1. Sr₂CuSi in R3m: DFT-r2SCAN phonon contribution to the basal-plane electrical resistivity at 300 K 26.15 μΩ-cm, phonon-limited resistivity along the c axis at 300 K 821.4 μΩ-cm, electron-phonon coupling strength λ 0.316, electron MFP at 300 K 7.007 nm
2. SrIn₂ in I4₁/amd: DFT-r2SCAN DOS within ~0.2 eV of E_F 0.540 states/eV per atom, direction-averaged Drude plasma frequency 3.872 eV, unscreened plasma energy in the basal plane 4.214 eV, ω_p ∥ c 3.073 eV, ρ_0λ averaged over transport directions 19.42 10⁻¹⁶ Ω m², ρλ perpendicular to the c-axis 16.39 10⁻¹⁶ Ω m²